Relaxed structures from a DFT study of interstitial H near the interface of SiO2 on Si(001)

They can include metastable forms and reference structures, such as a clean host or a free molecule. Learned potentials proposed many of the starting structures, and made any amorphous part.

A periodic cell (H7O86Si166, charge +1), relaxed in r2SCAN:
259
Lattice="12.1738 0 0 0 12.1738 0 -0.3008 0.1299 29.8115" pbc="T T T"
O 0.983 8.324 0
O 5.988 6.067 0.102
Si 9.377 11.246 0.107
O 3.826 1.385 0.213
Si 2.478 8.947 0.401
Si 2.275 0.921 0.534
O 10.434 10.083 0.473
Si 4.499 5.549 0.634
Si 11.745 7.673 0.625
Si 7.131 10.563 0.623
Si 5.304 1.92 0.694
Si 11.924 3.906 0.723
Si 7.477 6.615 0.665
Si 9.576 3.28 0.884
O 9.898 0.295 1.017
Si 2.338 10.98 1.676
Si 3.535 7.338 1.821
Si 6.13 0.077 1.918
Si 1.131 2.433 1.943
Si 7.219 8.587 1.927
Si 10.924 9.428 1.917
Si 8.432 4.964 2.027
Si 12.121 5.864 1.976
Si 4.837 3.734 2.067
Si 9.678 1.393 2.213
Si 4.189 11.56 3.139
Si 5.342 8.009 3.235
Si 0.53 10.417 3.157
Si 2.934 3.14 3.309
Si 1.782 6.639 3.253
Si 9.055 9.093 3.324
Si 7.819 0.69 3.427
Si 11.598 1.783 3.443
Si 6.661 4.285 3.402
Si 10.265 5.554 3.377
Si 1.14 8.549 4.535
Si 3.56 1.22 4.554
Si 6.01 6.179 4.635
Si 4.768 9.805 4.622
Si 10.893 3.68 4.685
Si 2.38 4.917 4.717
Si 8.458 10.963 4.662
Si -0.034 12.109 4.715
Si 7.222 2.485 4.78
Si 9.669 7.343 4.75
Si 1.793 0.61 6.01
Si 5.347 1.841 6.008
Si 0.536 4.305 6.039
Si 4.218 5.529 6.032
Si 7.819 6.736 6.05
Si 11.537 7.973 6.011
Si 2.945 9.158 5.964
Si 6.611 10.373 6.003
Si 10.275 11.559 6.041
Si 9.083 3.073 6.07
Si 6.008 0.033 7.363
Si 9.685 1.232 7.393
Si 1.154 2.454 7.361
Si 4.789 3.678 7.377
Si 8.45 4.904 7.402
Si -0.061 6.135 7.38
Si 3.583 7.356 7.367
Si 7.225 8.562 7.397
Si 10.892 9.757 7.41
Si 2.371 10.967 7.373
Si 7.837 0.645 8.729
Si 11.509 1.858 8.741
Si 2.967 3.075 8.734
Si 6.623 4.266 8.744
Si 10.288 5.522 8.743
Si 1.767 6.727 8.733
Si 4.189 11.596 8.723
Si 5.406 7.942 8.751
Si 9.057 9.149 8.767
Si 0.541 10.399 8.751
Si -0.064 0.054 10.117
Si 3.57 1.247 10.094
Si 7.246 2.461 10.116
Si 10.906 3.693 10.104
Si 2.367 4.898 10.098
Si 6.024 6.097 10.11
Si 9.655 7.305 10.126
Si 1.13 8.543 10.077
Si 4.828 9.794 10.078
Si 8.453 11.004 10.094
Si 5.401 1.845 11.446
Si 2.964 9.206 11.379
Si 1.754 0.656 11.486
Si 9.075 3.103 11.472
Si 0.578 4.261 11.477
Si 4.202 5.44 11.476
Si 7.839 6.678 11.51
Si 11.487 7.943 11.458
Si 6.631 10.41 11.459
Si 10.269 11.634 11.457
Si 3.836 7.446 12.632
Si 9.686 1.297 12.831
Si -0.082 6.085 12.791
Si 7.247 8.568 12.776
Si 10.844 9.778 12.772
Si 2.346 10.965 12.79
Si 6.008 12.228 12.833
Si 1.183 2.47 12.905
Si 4.819 3.626 12.868
Si 8.446 4.859 12.928
H 2.657 7.29 13.716
Si 9.019 9.213 14.139
Si 0.503 10.319 14.101
Si 4.155 11.56 14.142
Si 7.833 0.753 14.169
Si 11.496 1.889 14.233
Si 10.341 5.502 14.223
Si 5.468 8.01 14.196
Si 3.047 3 14.291
Si 6.586 4.218 14.295
Si 1.45 6.592 14.488
Si 8.365 11.075 15.45
Si -0.103 12.137 15.446
Si 5.975 6.152 15.501
Si 9.709 7.407 15.463
Si 3.595 1.1 15.646
Si 4.772 9.79 15.565
Si 10.917 3.693 15.666
Si 2.503 4.835 15.672
Si 0.982 8.584 15.65
Si 7.149 2.385 15.767
Si 7.935 6.586 16.677
Si 1.778 0.105 16.826
Si 2.833 9.343 16.849
Si 6.443 10.928 16.803
Si 10.259 11.454 16.756
Si 8.881 3.544 16.917
Si 5.537 1.049 17.026
Si 0.655 4.3 16.987
Si 4.309 5.587 17.044
Si 11.184 8.483 16.967
O 8.288 5.059 17.146
O 10.661 9.973 17.339
O 2.338 10.822 17.331
O 0.385 5.783 17.611
H 4.807 4.349 17.717
H 10.021 0.206 17.893
O 7.84 7.621 17.93
O 1.264 0.768 18.218
O 3.066 8.418 18.19
O 6.894 10.158 18.191
O 1.014 3.35 18.259
O 9.222 3.089 18.45
O 11.314 7.835 18.453
Si 4.145 7.303 18.694
Si 7.032 8.677 18.843
Si 11.701 6.331 18.875
O 10.37 5.443 18.998
O 5.536 8.083 18.982
Si 1.583 2.082 19.09
Si 4.608 1.345 19.231
O 3.197 2.191 19.252
Si 9.671 4.128 19.625
O 4.327 12.015 19.81
O 5.625 2.138 20.208
O 0.428 6.307 20.192
O 3.715 6.707 20.158
O 7.842 8.809 20.226
O 0.798 1.95 20.494
O 10.778 3.397 20.506
O 8.402 4.626 20.458
H 2.137 10.998 20.592
O 6.067 5.711 20.808
O 8.008 1.476 21.08
H 2.417 7.948 21.123
O 8.71 11.146 21.127
Si 3.465 11.381 21.063
O 10.593 0.86 21.153
Si 11.541 2.18 21.217
Si 4.707 6.345 21.419
Si 6.559 2.027 21.53
Si 7.268 4.921 21.548
Si 8.129 9.699 21.552
Si 9.108 0.438 21.66
Si 0.543 6.922 21.684
O 4.215 10.088 21.68
O 1.718 8.024 21.78
O 6.728 3.514 22.145
O 11.32 7.629 22.06
O 3.354 0.346 22.209
O 5.069 7.695 22.212
O 4.001 5.233 22.345
O 6.727 9.817 22.334
O 9.212 9.039 22.528
O 5.87 1.061 22.641
Si 5.239 9.255 22.603
O 11.775 2.644 22.746
O 0.785 5.653 22.654
O 7.777 5.846 22.774
Si 4.344 1.126 23.217
O 3.908 2.675 23.175
O 9.969 4.572 23.205
Si 10.403 8.231 23.233
O 9.018 0.529 23.273
Si 3.876 4.218 23.603
Si 10.992 3.509 23.871
Si 8.957 5.651 23.868
O 9.742 7.037 24.116
Si 1.077 5.291 24.196
O 11.307 9.14 24.228
O 4.979 9.427 24.199
O 2.453 4.477 24.309
O 11.293 0.237 24.463
Si 9.841 0.93 24.597
O 4.253 0.438 24.686
O 5.046 4.499 24.693
O 10.081 2.519 24.76
O -0.1 4.32 24.757
O 1.146 6.658 25.037
O 1.699 11.993 24.96
O 4.816 7.043 25.129
O 8.387 5.106 25.267
Si 5.44 8.499 25.452
O 7.068 8.486 25.596
Si 0.222 12.158 25.605
Si 11.188 9.376 25.837
Si 3.089 12.27 25.761
O 9.054 0.437 25.895
Si 4.95 5.614 25.866
O 9.593 9.428 26.086
O -0.239 10.751 26.301
Si 1.121 7.371 26.485
O 2.267 8.515 26.506
O 0.317 1.319 26.562
O 11.868 8.133 26.643
Si 8.079 9.257 26.611
O 2.915 1.391 26.728
Si 7.752 5.063 26.745
O 3.313 10.999 26.729
O 3.676 5.258 26.772
O 6.284 5.736 26.76
O 7.455 10.739 26.82
O 4.826 8.966 26.881
O 7.464 3.539 27.178
Si 8.274 12.084 27.184
Si 3.331 9.473 27.253
Si 1.562 1.927 27.451
O 1.754 3.546 27.615
O 1.383 6.205 27.601
O 7.265 1.02 27.765
Si 2.477 5.005 27.814
O 8.741 5.858 27.761
O 8.182 8.459 28.012
Si 7.29 2.506 28.399
O 9.33 11.725 28.356
Si 8.751 7.142 28.782
O 3.035 9.379 28.845
O 1.278 1.208 28.881
H -0.148 4.275 29.127
O 5.9 2.614 29.241
H 6.04 10.475 29.195
O 8.568 2.784 29.344
O 3.164 5.149 29.28
O 10.28 7.413 29.319

A periodic cell (H7O86Si166, charge +1), relaxed in HSE06:
259
Lattice="12.1738 0 0 0 12.1738 0 -0.3008 0.1299 29.8115" pbc="T T T"
O 0.969 8.329 0.033
O 5.979 6.08 0.13
Si 9.372 11.26 0.128
O 3.821 1.375 0.251
Si 2.462 8.952 0.42
O 10.432 10.11 0.509
Si 2.269 0.921 0.563
Si 4.489 5.558 0.647
Si 7.13 10.57 0.649
Si 5.3 1.914 0.716
Si 7.466 6.623 0.689
Si 11.727 7.683 0.651
Si 11.911 3.911 0.76
Si 9.565 3.293 0.92
O 9.871 0.322 1.025
Si 2.329 10.981 1.7
Si 3.523 7.343 1.836
Si 6.121 0.076 1.944
Si 7.21 8.594 1.949
Si 10.914 9.438 1.942
Si 1.121 2.435 1.967
Si 12.105 5.874 2
Si 4.828 3.738 2.074
Si 8.419 4.975 2.055
Si 9.663 1.401 2.235
Si 5.329 8.013 3.249
Si 0.523 10.418 3.179
Si 4.179 11.559 3.158
Si 2.927 3.144 3.32
Si 1.771 6.643 3.268
Si 9.044 9.096 3.344
Si 7.808 0.691 3.449
Si 6.645 4.287 3.418
Si 10.253 5.561 3.399
Si 11.587 1.783 3.458
Si 1.132 8.55 4.549
Si 3.55 1.223 4.564
Si 5.995 6.183 4.645
Si 4.756 9.805 4.637
Si 10.88 3.681 4.694
Si 2.371 4.919 4.725
Si 8.445 10.964 4.678
Si -0.045 12.111 4.731
Si 7.206 2.487 4.795
Si 9.657 7.348 4.769
Si 1.784 0.614 6.017
Si 5.332 1.837 6.02
Si 0.526 4.306 6.042
Si 4.206 5.532 6.039
Si 11.529 7.975 6.02
Si 2.933 9.158 5.976
Si 6.598 10.371 6.014
Si 10.264 11.561 6.049
Si 9.068 3.078 6.076
Si 7.803 6.739 6.059
Si 9.672 1.236 7.392
Si 1.144 2.458 7.363
Si 4.777 3.679 7.378
Si 8.432 4.908 7.407
Si -0.066 6.136 7.38
Si 3.57 7.356 7.375
Si 7.208 8.562 7.406
Si 10.882 9.76 7.414
Si 2.359 10.969 7.376
Si 5.987 12.2 7.375
Si 7.825 0.646 8.722
Si 11.494 1.864 8.736
Si 2.955 3.082 8.732
Si 6.602 4.276 8.746
Si 10.281 5.522 8.732
Si 1.755 6.727 8.738
Si 0.531 10.401 8.749
Si 4.171 11.58 8.737
Si 5.391 7.94 8.758
Si 9.047 9.147 8.762
Si -0.08 0.059 10.104
Si 3.558 1.249 10.081
Si 7.237 2.466 10.1
Si 10.898 3.699 10.097
Si 2.368 4.901 10.102
Si 5.987 6.094 10.118
Si 9.651 7.303 10.111
Si 1.12 8.551 10.075
Si 4.786 9.771 10.097
Si 8.441 11.005 10.082
Si 5.391 1.86 11.423
Si 11.481 7.929 11.443
Si 2.947 9.14 11.414
Si 6.613 10.404 11.432
Si 10.256 11.634 11.444
Si 1.736 0.672 11.466
Si 9.063 3.111 11.454
Si 0.565 4.28 11.465
Si 4.168 5.493 11.503
Si 7.835 6.663 11.47
Si 7.23 8.548 12.719
Si 10.831 9.77 12.748
Si 2.316 10.957 12.731
Si 6.014 0.066 12.793
Si 9.682 1.307 12.807
Si 4.802 3.641 12.837
Si -0.043 6.107 12.799
Si 3.524 7.354 12.823
Si 1.18 2.487 12.886
Si 8.442 4.866 12.91
Si 7.828 0.773 14.144
Si 5.425 7.932 14.068
Si 8.989 9.207 14.097
Si 0.492 10.344 14.072
Si 4.117 11.61 14.063
Si 11.49 1.913 14.208
Si 10.348 5.513 14.181
Si 1.744 6.676 14.231
Si 3.047 3.015 14.274
Si 6.567 4.23 14.268
Si 5.039 9.873 15.305
Si 9.664 7.398 15.417
Si 8.404 11.095 15.403
Si -0.096 12.16 15.414
Si 5.954 6.165 15.483
Si 0.941 8.506 15.504
Si 3.603 1.108 15.619
Si 10.91 3.719 15.636
Si 2.485 4.882 15.6
Si 7.142 2.403 15.739
H 3.944 9.182 16.234
Si 7.903 6.591 16.654
Si 10.294 11.44 16.722
Si 1.787 0.115 16.785
Si 6.503 10.99 16.775
Si 8.874 3.563 16.884
Si 0.668 4.312 16.93
Si 11.169 8.437 16.879
Si 5.536 1.065 17.006
Si 4.271 5.593 17.004
Si 2.512 9.257 16.989
O 8.27 5.069 17.117
O 10.722 9.95 17.248
O 2.368 10.817 17.285
O 0.411 5.764 17.618
H 4.78 4.383 17.713
H 10.04 0.145 17.892
O 7.785 7.618 17.913
O 6.864 10.159 18.14
O 1.291 0.737 18.197
O 1.044 3.311 18.16
O 2.934 8.377 18.272
O 9.203 3.105 18.418
O 11.324 7.82 18.375
Si 4.098 7.281 18.688
Si 11.7 6.328 18.846
Si 6.976 8.684 18.807
O 5.459 8.129 18.909
Si 1.586 2.075 19.044
O 10.367 5.445 18.971
Si 4.597 1.325 19.225
O 3.197 2.183 19.23
Si 9.662 4.134 19.594
O 4.297 12.004 19.81
O 5.628 2.097 20.196
O 0.397 6.335 20.179
O 3.726 6.684 20.159
O 7.767 8.833 20.196
O 0.779 1.956 20.436
O 8.41 4.636 20.447
O 10.762 3.385 20.463
H 2.122 10.998 20.63
O 6.089 5.731 20.804
O 10.585 0.853 21.133
O 8 1.451 21.094
H 2.42 7.948 21.128
O 8.708 11.133 21.128
Si 3.455 11.384 21.084
Si 11.53 2.177 21.177
Si 4.723 6.341 21.418
Si 6.553 2.01 21.524
Si 7.276 4.914 21.536
Si 8.1 9.692 21.532
Si 9.111 0.422 21.662
Si 0.53 6.952 21.666
O 1.684 8.075 21.729
O 4.208 10.096 21.701
O 6.721 3.506 22.104
O 11.311 7.642 22.063
O 3.356 0.355 22.221
O 5.053 7.699 22.206
O 4.03 5.221 22.335
O 6.714 9.816 22.335
O 9.18 8.999 22.482
O 0.811 5.69 22.631
Si 5.23 9.253 22.614
O 5.862 1.069 22.652
O 11.766 2.648 22.7
O 7.77 5.811 22.785
Si 4.341 1.131 23.235
O 3.906 2.677 23.192
O 9.969 4.57 23.206
Si 10.372 8.228 23.222
O 9.043 0.511 23.274
Si 3.887 4.222 23.602
Si 11.002 3.505 23.842
Si 8.953 5.637 23.876
O 9.72 7.033 24.102
Si 1.087 5.307 24.169
O 11.253 9.152 24.22
O 4.979 9.412 24.208
O 2.463 4.502 24.288
O 11.308 0.242 24.477
Si 9.855 0.927 24.6
O 4.246 0.445 24.701
O 10.1 2.516 24.738
O -0.08 4.317 24.709
O 5.05 4.507 24.692
O 1.147 6.661 25.025
O 1.701 11.992 24.979
O 4.811 7.043 25.158
O 8.401 5.102 25.285
Si 5.431 8.5 25.476
O 7.054 8.503 25.629
Si 0.226 12.15 25.623
Si 11.172 9.369 25.834
Si 3.087 12.271 25.78
O 9.068 0.446 25.901
Si 4.952 5.608 25.876
O 9.585 9.414 26.114
O -0.247 10.738 26.295
Si 1.121 7.367 26.475
O 2.258 8.515 26.516
O 0.322 1.3 26.592
O 11.866 8.124 26.619
Si 8.072 9.266 26.64
O 2.913 1.387 26.749
O 3.305 10.999 26.743
Si 7.758 5.069 26.76
O 3.685 5.227 26.779
O 6.288 5.731 26.758
O 7.468 10.756 26.834
O 4.808 8.972 26.895
O 7.467 3.552 27.208
Si 8.291 12.098 27.196
Si 3.314 9.475 27.269
Si 1.563 1.92 27.477
O 1.754 3.541 27.634
O 1.389 6.194 27.579
O 7.289 1.04 27.772
Si 2.481 4.998 27.819
O 8.732 5.878 27.773
O 8.167 8.47 28.04
Si 7.293 2.515 28.424
O 9.332 11.731 28.376
Si 8.739 7.153 28.804
O 1.282 1.211 28.907
O 3.008 9.384 28.858
H -0.166 4.275 29.162
H 6.037 10.484 29.223
O 5.9 2.592 29.261
O 3.161 5.17 29.282
O 10.262 7.426 29.347
O 8.558 2.813 29.376

A periodic cell (H7O86Si166, net moment 1 μB), relaxed in HSE06:
259
Lattice="12.1738 0 0 0 12.1738 0 -0.3008 0.1299 29.8115" pbc="T T T"
O 0.967 8.335 0.032
O 5.976 6.085 0.128
Si 9.373 11.267 0.128
O 3.822 1.382 0.247
Si 2.462 8.955 0.421
O 10.439 10.123 0.508
Si 2.271 0.926 0.564
Si 5.301 1.919 0.718
Si 4.488 5.563 0.65
Si 7.463 6.628 0.691
Si 11.726 7.691 0.655
Si 7.131 10.576 0.65
Si 11.912 3.919 0.761
Si 9.566 3.301 0.923
O 9.868 0.335 1.017
Si 2.332 10.986 1.701
Si 3.523 7.349 1.838
Si 6.122 0.082 1.947
Si 7.21 8.6 1.95
Si 10.916 9.448 1.943
Si 1.123 2.442 1.966
Si 12.105 5.882 2.002
Si 4.829 3.743 2.075
Si 8.418 4.982 2.057
Si 9.664 1.408 2.236
Si 0.526 10.425 3.181
Si 4.18 11.566 3.161
Si 2.928 3.15 3.322
Si 1.77 6.651 3.272
Si 5.329 8.021 3.252
Si 9.045 9.107 3.343
Si 6.645 4.295 3.421
Si 10.253 5.57 3.401
Si 7.809 0.699 3.451
Si 11.589 1.789 3.458
Si 3.55 1.23 4.568
Si 5.996 6.191 4.647
Si 1.133 8.559 4.553
Si 4.756 9.813 4.641
Si 10.881 3.689 4.695
Si 2.373 4.926 4.727
Si 8.446 10.972 4.681
Si -0.043 12.119 4.732
Si 7.206 2.495 4.797
Si 9.659 7.36 4.768
Si 1.784 0.622 6.022
Si 5.332 1.847 6.025
Si 0.527 4.314 6.043
Si 4.206 5.541 6.043
Si 11.529 7.985 6.024
Si 2.934 9.166 5.981
Si 6.598 10.382 6.019
Si 9.068 3.088 6.078
Si 7.805 6.754 6.057
Si 10.266 11.57 6.051
Si 5.987 0.036 7.381
Si 9.671 1.245 7.393
Si 1.143 2.467 7.368
Si 4.778 3.689 7.384
Si 8.435 4.923 7.404
Si -0.063 6.144 7.381
Si 3.57 7.364 7.381
Si 7.207 8.573 7.41
Si 10.883 9.77 7.418
Si 2.359 10.978 7.382
Si 7.826 0.657 8.727
Si 11.491 1.872 8.739
Si 2.955 3.092 8.739
Si 6.607 4.296 8.744
Si 10.284 5.53 8.731
Si 1.754 6.736 8.744
Si 4.171 11.589 8.744
Si 5.391 7.952 8.764
Si 9.046 9.159 8.765
Si 0.53 10.409 8.756
Si -0.082 0.069 10.11
Si 3.561 1.261 10.086
Si 7.245 2.489 10.092
Si 10.897 3.707 10.101
Si 2.368 4.912 10.11
Si 5.989 6.108 10.125
Si 9.654 7.312 10.106
Si 1.121 8.56 10.083
Si 4.786 9.781 10.105
Si 8.435 11.014 10.089
Si 5.405 1.882 11.409
Si 11.477 7.939 11.446
Si 2.946 9.152 11.424
Si 6.608 10.416 11.443
Si 1.736 0.677 11.469
Si 9.064 3.117 11.463
Si 0.562 4.288 11.471
Si 4.165 5.513 11.512
Si 7.843 6.68 11.468
Si 10.254 11.638 11.45
Si 7.222 8.555 12.725
Si 2.31 10.969 12.743
Si 6 0.085 12.787
Si 9.678 1.308 12.818
Si 4.798 3.651 12.829
Si -0.052 6.115 12.801
Si 3.519 7.369 12.843
Si 10.826 9.774 12.759
Si 1.181 2.491 12.889
Si 8.435 4.879 12.908
Si 4.129 11.624 14.047
Si 7.817 0.768 14.147
Si 5.423 7.965 14.075
Si 8.977 9.224 14.106
Si 0.493 10.326 14.079
Si 11.496 1.9 14.214
Si 10.336 5.525 14.183
Si 1.722 6.697 14.238
Si 3.05 3.019 14.275
Si 6.555 4.244 14.266
Si 5.156 9.955 15.228
Si 9.639 7.407 15.423
Si 8.42 11.11 15.429
Si -0.057 12.149 15.42
Si 5.925 6.178 15.477
Si 0.928 8.512 15.534
Si 3.611 1.107 15.609
Si 10.902 3.718 15.624
Si 2.474 4.891 15.587
Si 7.134 2.415 15.726
H 3.923 9.001 16.247
Si 7.873 6.592 16.648
Si 10.328 11.447 16.715
Si 6.519 10.992 16.769
Si 1.839 12.23 16.779
Si 8.864 3.569 16.868
Si 0.665 4.29 16.914
Si 11.157 8.44 16.871
Si 5.546 1.06 16.983
Si 4.244 5.616 17.003
Si 2.587 9.183 16.978
O 8.266 5.076 17.115
O 2.435 10.768 17.242
O 10.714 9.95 17.264
O 0.416 5.724 17.639
H 4.747 4.405 17.718
H 10.085 0.16 17.883
O 7.735 7.604 17.919
O 1.035 3.248 18.115
O 1.346 0.671 18.204
O 6.839 10.157 18.151
O 9.191 3.105 18.405
O 11.316 7.803 18.363
O 2.841 8.357 18.372
Si 4.046 7.292 18.705
Si 11.697 6.319 18.841
Si 6.933 8.681 18.806
O 5.414 8.135 18.939
Si 1.596 2.035 19.017
O 10.361 5.442 18.985
Si 4.608 1.327 19.202
O 3.201 2.179 19.232
Si 9.656 4.124 19.583
O 4.317 12.011 19.813
O 5.632 2.101 20.19
O 0.392 6.333 20.18
O 3.714 6.648 20.173
O 7.735 8.819 20.198
O 0.774 1.932 20.409
O 10.754 3.363 20.449
O 8.411 4.615 20.455
H 2.134 10.992 20.613
O 6.092 5.722 20.811
O 10.584 0.835 21.132
O 8 1.442 21.096
H 2.389 7.981 21.093
O 8.699 11.12 21.124
Si 3.466 11.383 21.069
Si 11.531 2.159 21.153
Si 4.722 6.331 21.417
Si 6.55 2.004 21.515
Si 7.275 4.901 21.538
Si 8.089 9.677 21.523
Si 9.108 0.407 21.655
Si 0.535 6.941 21.663
O 1.687 8.064 21.741
O 4.215 10.096 21.699
O 6.721 3.495 22.113
O 11.316 7.622 22.078
O 3.351 0.343 22.22
O 5.054 7.691 22.207
O 4.048 5.211 22.353
O 6.718 9.806 22.354
O 9.181 8.986 22.466
O 5.859 1.061 22.645
O 0.825 5.677 22.627
Si 5.23 9.245 22.609
O 11.771 2.639 22.678
O 7.771 5.796 22.791
Si 4.34 1.119 23.228
O 3.904 2.666 23.207
O 9.983 4.574 23.203
Si 10.368 8.221 23.218
O 9.043 0.49 23.27
Si 3.897 4.212 23.612
Si 11.011 3.495 23.822
Si 8.958 5.631 23.875
O 9.713 7.033 24.107
Si 1.094 5.295 24.164
O 11.243 9.152 24.218
O 4.969 9.404 24.206
O 2.476 4.502 24.302
O 11.31 0.236 24.476
Si 9.855 0.92 24.589
O 4.249 0.432 24.697
O 10.101 2.509 24.715
O -0.068 4.296 24.698
O 5.057 4.49 24.709
O 1.138 6.651 25.023
O 1.701 11.986 24.977
O 4.816 7.034 25.156
O 8.413 5.093 25.288
Si 5.428 8.495 25.47
O 7.051 8.506 25.627
Si 0.227 12.146 25.622
Si 11.169 9.366 25.83
Si 3.089 12.264 25.775
O 9.072 0.449 25.899
Si 4.959 5.602 25.881
O 9.584 9.414 26.119
O -0.246 10.733 26.294
Si 1.118 7.36 26.47
O 2.255 8.508 26.511
O 0.326 1.296 26.591
O 11.864 8.12 26.615
Si 8.069 9.268 26.638
O 2.916 1.381 26.745
O 3.303 10.992 26.74
Si 7.766 5.069 26.76
O 3.693 5.23 26.79
O 6.298 5.734 26.759
O 7.468 10.76 26.83
O 4.804 8.963 26.891
O 7.47 3.554 27.21
Si 8.294 12.101 27.193
Si 3.311 9.468 27.266
Si 1.568 1.916 27.474
O 1.762 3.537 27.632
O 1.389 6.19 27.576
O 7.294 1.043 27.77
Si 2.483 4.997 27.821
O 8.738 5.882 27.774
O 8.161 8.471 28.038
Si 7.296 2.518 28.426
O 9.333 11.733 28.373
Si 8.737 7.157 28.806
O 1.286 1.209 28.904
O 3.005 9.38 28.853
H -0.168 4.283 29.162
H 6.04 10.493 29.222
O 5.901 2.594 29.259
O 3.156 5.172 29.286
O 10.259 7.436 29.347
O 8.56 2.818 29.377
